With r2SCAN+rVV10, we obtain for AlAs(110) with a BaGeF6(11-20) overlayer a work of separation of 0.214 J/m², a shortest distance across of 1.91 Å and an interface dipole of -0.870 eV.

Calculations on Li3N(11-20) with a La2BiO2(101) overlayer with r2SCAN+rVV10 (remark: this method failed a lab check: work of separation) yield a work of separation of 1.12 J/m².